Simulation summary

According to BLYP, γ′-Fe$_3$PdN ((001) in-plane biaxial strain of +2.4%) has a DOS within ~0.2 eV of E$_F$ of 0.850 states/eV per atom, a spin polarization near the Fermi level of -75.65 %, a largest on-site spin moment of 2.564 Bohr magnetons, an E(ε) − E(0) of 11.35 meV atom⁻¹ and an average of the two in-plane principal stresses (tension taken as positive) of 5.865 GPa.
According to PBE, Co$_3$Cu$_2$ in C2/m, no. 12 ((100) in-plane biaxial strain of +1.6%) has a DOS within ~0.2 eV of E$_F$ of 1.007 states/eV per atom, a spin polarization near the Fermi level of -68.73 % and a largest on-site spin moment of 1.620 Bohr magnetons.
At the r2SCAN level, Ag (silver) in Fm-3m, no. 225 shows a DOS within ~0.2 eV of E$_F$ of 0.257 states/eV per atom, a mean Fermi velocity ⟨v$_F$⟩ of 14.73 10⁵ m/s, a shear modulus (VRH average) of 29.57 GPa, a polycrystalline Young's modulus (Hill) of 80.98 GPa, a second-order elastic constant C$_{11}$ of 124.2 GPa and a second-order elastic constant C$_{12}$ of 92.96 GPa. Experiment gives it a shear modulus of 28.6 GPa, a Young's modulus of 76 GPa (fcc, 293 K), a C11 of 122.2 GPa (fcc, single crystal, 298 K) and a C12 of 93.4 GPa (fcc, 298 K).
According to PBEsol, CuInO$_2$ (copper indium oxide) in P4mm, no. 99 (at p = 6 GPa) has a DOS within ~0.2 eV of E$_F$ of 0.251 states/eV per atom and a mean Fermi velocity ⟨v$_F$⟩ of 6.367 10⁵ m/s.